Calculated properties

When Mn5PtSn2 in P-4m2, tetragonal is calculated with r²SCAN, the atomic volume is 16.3 A^3/atom.